First-principles data

PbNa6Br8 (Fm-3m); r²SCAN+rVV10; calculated least direct gap with spin-orbit coupling 3.68 eV
La2RhAuC (P4/mmm); DFT-r2SCAN; formation energy -0.64 eV/atom
Ga6Ir4Ba (P-6m2); DFT-r2SCAN; permittivity at 633 nm (ε1) -8.3; permittivity at 633 nm (ε2) 22
PtRh (Pmmn); DFT-r2SCAN; colour CIELAB (L*) 92; colour CIELAB (a*) -1; colour CIELAB (b*) 3; colour CIELAB (C*) 3